Task: estimate the r2SCAN result for LiN₂P (#122).
Answer: effective mass of electrons 0.44 m₀

Q: What does PBEsol give for NbRuSi (#216)?
A: The B0 is 199 GPa.